[PBEsol] marcasite RuP2, +1% uniaxial strain parallel to [100]: electron band mass = 0.63 m0
[LDA] Be4I5Br3 (P1, triclinic) (remark: doubtful): electron band mass = 0.46 m0
[r2SCAN] AlGaS2Te (Imm2, orthorhombic): electron band mass = 0.40 m0
[rev-vdW-DF2] Ge4S2SeTe (Pm, monoclinic), +2% biaxial strain parallel to (001), zero out-of-plane strain: electron band mass = 0.18 m0
[PBEsol] HfTiO4 (C2/m, monoclinic), (001) in-plane biaxial strain of +4.5%: electron band mass = 2.73 m0
[PBEsol] In2GaP3 (P3m1, trigonal): electron band mass = 0.07 m0
[LDA] Cs6OCl4 (R-3c, rhombohedral), +1% uniaxial strain parallel to [0001]: electron band mass = 0.36 m0
[r2SCAN] Sr3Bi2O8 (R-3m): electron band mass = 0.33 m0
[LDA] Ge4SSe2Te (Pm, monoclinic), (001) in-plane biaxial strain of -2% (remark: doubtful: the gap is so narrow that the bands may be inverted): electron band mass = 0.23 m0
[PBE] MgSnN2 (P3m1, trigonal), using the MgGeN2 cell parameters (remark: doubtful: the gap is so narrow that the bands may be inverted): electron band mass = 0.09 m0
[PBE] MgZn2O3 (P63mc, hexagonal), (10-10) in-plane biaxial strain of +1% (remark: doubtful: the differences between the cells may be largely numerical noise or rounding): electron band mass = 0.21 m0
[PBEsol] Ba2TiSnO6 (P4/mmm, tetragonal), +1% uniaxial strain parallel to [001]: electron band mass = 0.39 m0